HSE06 gives δ-SrSiO₃ (temperature: 300) a lattice thermal conductivity along c at 300 K by the Boltzmann equation in HSE06 of 2.00 W/(m K).